| crystal | theory | remark | result |
|---|---|---|---|
| amorphous 50Al2O3·46.2SiO2·3.8Ta2O5 | DFT-HSE06 | a learned potential made the glass | calculated E_g including tail states 5.443 eV |
| amorphous In7Ge9Te72S12 | r2SCAN with HSE06's shift | a learned potential made the glass; this method failed a lab check: Tauc gap, between like materials | calculated Tauc band gap 0.562 eV |